r2SCAN predicts that a (1 0 0)-oriented surface of tetragonal BaPt2Zn2 [I4/mmm] (4.3 Å film) has a DOS near EF (about ±0.2 eV) of 0.399 states/eV per atom.
PBEsol gives a (1 0 1)-oriented surface of tetragonal Sr2PdIn2Sn4 [I4/mmm] (5.7 Å film) a calculated Eg of 0.0 eV.
HSE06 gives monoclinic B2Al8P2SbAs7 [Pm] (remark: doubtful: it includes the strain energy of another functional's geometry) a heat of formation of -0.3 eV/atom.
mBEEF gives Te at the Cl position in monoclinic RbGeF2Cl [P2_1/m] (1 in 6) (remark: doubtful: it includes the strain energy of another functional's geometry) a substitution energy of 3.1 eV.
PBEsol predicts that a (10-10)-oriented surface of rhombohedral Li4SrBi2 [R-3m] (6.9 Å film) has a mean nearest-neighbour distance of 2.790 Å, a z_max − z_min of the slab's atomic positions of 7.026 Å and a shortest nearest-neighbor distance of 2.619 Å.
LDA predicts that CrIr2Rh [I-4m2] has a DOS near EF (about ±0.4 eV) of 0.998 states/eV per atom, a DOS spin polarization near EF of 13.58 % and a highest spin moment of any atom of 1.069 μB.
MACE-MPA-0 (machine-learned potential) predicts that PdCuZnAl [P4mm] has a bulk modulus of 122 GPa.
TM gives a (11-20)-oriented surface of trigonal Na2SrO2 [P-3m1] (7.5 Å film) an ionization energy of 3.6 eV.
TM gives tetragonal Ti2Mn2Co2GaAl [P-4m2] a DOS near EF (about ±0.4 eV) of 0.719 states/eV per atom, a DOS spin polarization near EF of -66.50 % and a highest spin moment of any atom of 1.283 μB.
MACE-MPA-0 (machine-learned potential) predicts that a sheet of trigonal Y2GeCl2 [P-3m1] (1 layer) (remark: doubtful: it includes the strain energy of another functional's geometry) has a heat of formation of -1.7 eV/atom.
HSE06 predicts that BaSrNi2O6 [P-6m2] has a density ρ of 5.787 g/cm3, a mean nearest-neighbour distance of 2.034 Å, a lattice parameter a of 5.527 Å, a lattice constant c of 4.755 Å, an avg. distance from Ba to its 12 NNs of 2.868 Å and an avg. distance from Sr to its 12 NNs of 2.866 Å.
r2SCAN+rVV10 gives tetragonal Ir3InAl2 [P4/mmm] (remark: doubtful: it includes the strain energy of another functional's geometry) a heat of formation of -0.8 eV/atom.
r2SCAN predicts that Y2Rh2In [Immm] has an atomic volume of 21 Å³ per atom.
PBEsol predicts that a (0 1 0)-oriented surface of orthorhombic ordered Ge2.5Si1.5C [Imm2] (7.3 Å film) has a surface energy per unit area of 0.9 J/m².
rVV10 gives a sheet of monoclinic HgTeSe2 [C2/m] (3 layers) a calculated Eg of 0.4 eV.
r2SCAN predicts that the (100) surface of AlHfNbO6 [P42nm] (4.7 Å film) has a surface energy per unit area of 1.2 J/m².
SevenNet-0 (machine-learned potential) gives monoclinic Ni3GeSi2 [P2_1/m] a bulk modulus of 168 GPa.
PBEsol predicts that Fe substituting for Cr in Ta3CrC4 [P4/mmm] (1 in 4) has a DOS near EF (about ±0.4 eV) of 0.435 states/eV per atom, a DOS spin polarization near EF of 6.91 %, a total magnetic moment per cell of 7.405 μB and a highest spin moment of any atom of 2.124 μB.
HSE06 gives Cl at the O position (site 2 of 4) in triclinic VP2O7 [P1] (1 in 28) a lattice parameter a of 4.295 Å, a b lattice parameter of 16.03 Å, a lattice constant c of 8.169 Å, an average distance from the dopant site to its nearest neighbor of 1.935 Å and a volumetric strain based on volume per atom of 2.453 %.
rVV10 predicts that C at the N position (site 2 of 2) in hexagonal Sc4ZnN3 [P6_3/mmc] (5.56% C) has a DOS near EF (about ±0.4 eV) of 0.420 states/eV per atom.
PBEsol predicts that a (100) film of LuZnSn2 (about 8 Å thick, with Sc for the outermost Lu) has a mean nearest-neighbour distance of 2.830 Å, a thickness excluding van der Waals radii of 6.790 Å and a separation between a replacement atom and the closest atom in the rest of the thin film of 2.895 Å.
HSE06 gives ScGe2 [P21/m] an atomic volume of 18 Å³ per atom.
r2SCAN predicts that a neutral In vacancy (site 3 of 4) in IrIn5 [Pmma] (24-atom cell) has a maximum host-atom displacement of 0.355 Å.
PBEsol gives SrNi2In2 [C2/m] a wavenumber of the lowest-lying optical phonon at the Brillouin zone centre (negative if imaginary) of 97.02 cm-1.